Calculated properties

According to r2SCAN meta-GGA, ZrTa$_{4}$Nb (P$\bar{3}$m1, trigonal) has an imaginary dielectric function ε$_{2}$ (interband only) at 3 eV of 15 and an imaginary dielectric function ε$_{2}$ (interband only) at 5 eV of 19.
At the r2SCAN meta-GGA level, Y$_{2}$TiGaN (P4/mmm, tetragonal) shows an imaginary dielectric function ε$_{2}$ (interband only) at 0.5 eV of 22, an imaginary dielectric function ε$_{2}$ (interband only) at 0.75 eV of 20, an imaginary dielectric function ε$_{2}$ (interband only) at 1 eV of 18, an imaginary dielectric function ε$_{2}$ (interband only) at 1.25 eV of 20, an imaginary dielectric function ε$_{2}$ (interband only) at 1.5 eV of 22 and an imaginary dielectric function ε$_{2}$ (interband only) at 2 eV of 20.
According to r2SCAN meta-GGA, VW$_{2}$Ru$_{9}$ (P4/mmm, tetragonal) has an imaginary dielectric function ε$_{2}$ (interband only) at 0.5 eV of 117, an imaginary dielectric function ε$_{2}$ (interband only) at 0.75 eV of 55, an imaginary dielectric function ε$_{2}$ (interband only) at 1 eV of 62, an imaginary dielectric function ε$_{2}$ (interband only) at 1.25 eV of 52, an imaginary dielectric function ε$_{2}$ (interband only) at 1.5 eV of 54 and an imaginary dielectric function ε$_{2}$ (interband only) at 2 eV of 38.
At the r2SCAN meta-GGA level, ZrCo6Ge6 (P6/mmm) shows an imaginary dielectric function ε$_{2}$ (interband only) at 3 eV of 15 and an imaginary dielectric function ε$_{2}$ (interband only) at 5 eV of 14.